First-principles data

Formula	Space group	Functional	Volume [Å³/atom]
Hg1 In3 Sr1	I4mm, #107	HSEsol	27.0